SrSnV2O8 (C2/c), at 300 K by DFT-r2SCAN => size of cubic forces relative to harmonic forces in per cent for classical thermal motion 15, % of heat-carrying phonon scattering from 4ph processes 15, percent of lattice heat conduction due to interband phonon tunneling 21
Sr2CoUO6 (P21/c), calculated at 600 K by r2SCAN+U => size of cubic forces relative to harmonic forces in per cent for classical thermal motion 20, % of heat-carrying phonon scattering from 4ph processes 12, percent of lattice heat conduction due to interband phonon tunneling 32
BaLaGaO4 (P212121), calculated at 600 K by DFT-r2SCAN => size of cubic forces relative to harmonic forces in per cent for classical thermal motion 24, % of heat-carrying phonon scattering from 4ph processes 13, percent of lattice heat conduction due to interband phonon tunneling 44
CaGeWO6 (P-31c), calculated at 600 K by DFT-r2SCAN => size of cubic forces relative to harmonic forces in per cent for classical thermal motion 20, % of heat-carrying phonon scattering from 4ph processes 10, percent of lattice heat conduction due to interband phonon tunneling 22
MnTa2Se4 (C2/m), calculated at 300 K by DFT-r2SCAN => size of cubic forces relative to harmonic forces in per cent for classical thermal motion 16, % of heat-carrying phonon scattering from 4ph processes 7, percent of lattice heat conduction due to interband phonon tunneling 4
SrAlB3O7 (Cmme), calculated at 600 K by DFT-r2SCAN => size of cubic forces relative to harmonic forces in per cent for classical thermal motion 15, % of heat-carrying phonon scattering from 4ph processes 10, percent of lattice heat conduction due to interband phonon tunneling 18
BaLu2O4 (Fd-3m), at 300 K by DFT-r2SCAN => size of cubic forces relative to harmonic forces in per cent for classical thermal motion 16, % of heat-carrying phonon scattering from 4ph processes 3, percent of lattice heat conduction due to interband phonon tunneling 6
BiRuTe (P21/c), calculated at 300 K by DFT-r2SCAN => size of cubic forces relative to harmonic forces in per cent for classical thermal motion 14, % of heat-carrying phonon scattering from 4ph processes 2, percent of lattice heat conduction due to interband phonon tunneling 1